Calculated properties

Crystal; Space group; Functional; Result
Y₂VIr₄Si₃; P-4m2, No. 115; r2SCAN meta-GGA; "states at Fermi level with spin-orbit coupling 0.53 per eV per atom; cohesive energy with spin-orbit coupling 6.30 eV/atom"
FePt12Zn3; P4/mmm; r2SCAN meta-GGA; "states at Fermi level with spin-orbit coupling 0.80 per eV per atom; cohesive energy with spin-orbit coupling 4.75 eV/atom"
CoSbSe; Pmn21; r2SCAN meta-GGA; states at Fermi level with spin-orbit coupling 0.11 per eV per atom
La₃Pd₂Au₃; Cmcm, No. 63; r2SCAN meta-GGA; states at Fermi level with spin-orbit coupling 0.49 per eV per atom
Mn₄Pd₁₅Au; P4/mmm, No. 123; r2SCAN meta-GGA; states at Fermi level with spin-orbit coupling 0.85 per eV per atom
Y₄Te₅Se; C2/m, No. 12; r2SCAN+rVV10; states at Fermi level with spin-orbit coupling 0.10 per eV per atom
Sc₂MgCBi; P4/mmm, No. 123; r2SCAN meta-GGA; states at Fermi level with spin-orbit coupling 0.37 per eV per atom
K₅ZnO₂Te; P4/mmm, No. 123; r2SCAN+rVV10; states at Fermi level with spin-orbit coupling 0.10 per eV per atom